DFT-r2SCAN run on SrB4S7 (space group Pmn21, orthorhombic) finished: modulus of elasticity in shear = 54.3 GPa, Young's modulus = 130 GPa, Poisson's ratio = 0.19, density = 3.04 g cm⁻³, inverse volume compressibility = 70.5 GPa, elastic anisotropy (universal index) = 0.13
DFT-r2SCAN run on MgNb2O6 (space group Pbcn) finished: modulus of elasticity in shear = 75.9 GPa, Young's modulus = 195 GPa, Poisson's ratio = 0.28, density = 4.98 g cm⁻³, inverse volume compressibility = 149 GPa, elastic anisotropy (universal index) = 0.19; vs experiment: density = 5.04 g/cm³ (columbite)
DFT-r2SCAN run on WCaSr2O6 (space group Fm-3m, cubic) finished: modulus of elasticity in shear = 54.4 GPa, Young's modulus = 143 GPa, Poisson's ratio = 0.31, density = 5.83 g cm⁻³, inverse volume compressibility = 129 GPa, elastic anisotropy (universal index) = 1.9
DFT-r2SCAN run on In3Pt2Sc3 (space group P-62m, hexagonal) finished: modulus of elasticity in shear = 46.9 GPa, Young's modulus = 122 GPa, Poisson's ratio = 0.30, density = 8.92 g cm⁻³, inverse volume compressibility = 101 GPa, elastic anisotropy (universal index) = 0.26